Computed values

Sc3NbN4 (Pm-3m) by PBEsol -> incompressibility 248 GPa
Cd2SnP2Se (I-4m2) by r²SCAN -> incompressibility 60 GPa
Tc5Si3(321) surface (I4/mcm) by r²SCAN -> work function 4.6 eV
Ta2ZnC (P63/mmc) by r²SCAN -> volume 14 Å^3/atom
LaLuO3 (Pnma) by AMSET (on r2SCAN's bands) -> electron mobility (μe) in the PD 2.9 cm² V⁻¹ s⁻¹, photodiode hole mobility μh 2.8 cm² V⁻¹ s⁻¹
MoRe3C2 (P-6m2) by r²SCAN -> crystallographic density Dx 16.08 g cm⁻³, decomposition energy ΔEd (compound minus competing phases) 4 meV per atom, crystal binding energy relative to isolated atoms 7.34 eV atom⁻¹, D(EF) 0.28 per eV per atom
LiMg3Ti2B12 (P6mm), spin-orbit: if heavy by anisotropic Eliashberg theory in r2SCAN -> anisotropic Eliashberg Tc (r2SCAN, with any spin-orbit correction) 41.5 K
BiNiO3 (Pnma) by r2SCAN+U -> volume 12 Å^3/atom
Li2La2Pr4Ga (I4/mmm) by r²SCAN -> formation energy per atom -0.1 eV atom⁻¹
CeCmO4 (P21/m) by r²SCAN (remark: without scattering by electrons or spins) -> BTE-calculated LTC along the a axis at 300 K using r2SCAN 2.74 W m⁻¹ K⁻¹, κph(300 K) parallel to b from the Peierls–Boltzmann equation at the r²SCAN level 3.88 W m⁻¹ K⁻¹, lattice thermal conductivity κL in the c direction at 300 K from the phonon BTE with the r2SCAN functional 2.23 W m⁻¹ K⁻¹, directionally averaged lattice thermal conductivity κl at 300 K for a monoisotopic composition (Peierls–Boltzmann equation, r2SCAN) 2.95 W m⁻¹ K⁻¹, largest eigenvalue of κ_lat (r2SCAN, phonon BTE, T = 300 K) 3.88 W m⁻¹ K⁻¹
Cs2CdSnTe4 (Fddd) by r2SCAN+rVV10 -> volume 42 Å^3/atom
CaPb4Se5 (R-3m) by r2SCAN+rVV10 -> shear modulus 31 GPa, E-modulus 77 GPa